DFT results

tetragonal CaPbSn2O6 (P4/mmm) by GGA-PBEsol -> calculated smallest direct gap 2.506 eV